Calculated properties

crystal & case & functional & result \\
\hline
reaction Ru(EtCp)(dmpd)* + O* → Ru(cyclo[C(CH2CH2)CHCHCHCH])(dmpd)* + OH* on Ru(10-11) & dmpd: 2,4-dimethylpentadienyl & rev-vdW-DF2 & C-H bond length in the transition state (breaking bond) 1.39 Å; H–O distance in the transition state, forming bond 1.26 Å; rigid-slab imaginary frequency at the first-order saddle point, given as a positive number 1485 cm⁻¹; net atomic Bader charges summed over the adsorbate in the transition state -0.99 e; E$_{ZPE}$(TS) − E$_{ZPE}$(IS) -0.15 eV \\
reaction Mo((CH3)3CN)2(N(CH3)2)2* + O* → Mo((CH3)3CN)2(CH3NCH2)(N(CH3)2)* + OH* on Mo(110) & - & rev-vdW-DF2 & C-H bond length in the transition state (breaking bond) 1.51 Å; H–O distance in the transition state, forming bond 1.20 Å; rigid-slab imaginary frequency at the first-order saddle point, given as a positive number 1215 cm⁻¹; net atomic Bader charges summed over the adsorbate in the transition state -2.55 e; E$_{ZPE}$(TS) − E$_{ZPE}$(IS) -0.14 eV \\
CH$_{2}$CHCH* + O* → CH$_{2}$CHC* + OH* step on the (111) surface of Rh & - & rev-vdW-DF2 & C-H bond length in the transition state (breaking bond) 1.42 Å; H–O distance in the transition state, forming bond 1.28 Å; rigid-slab imaginary frequency at the first-order saddle point, given as a positive number 1700 cm⁻¹; net atomic Bader charges summed over the adsorbate in the transition state -0.91 e; E$_{ZPE}$(TS) − E$_{ZPE}$(IS) -0.17 eV \\
the reaction CHCF* → CCF* + H* on Ir(111) & - & rev-vdW-DF2 & C-H bond length in the transition state (breaking bond) 1.55 Å; rigid-slab imaginary frequency at the first-order saddle point, given as a positive number 1010 cm⁻¹; net atomic Bader charges summed over the adsorbate in the transition state -0.48 e; E$_{ZPE}$(TS) − E$_{ZPE}$(IS) -0.17 eV \\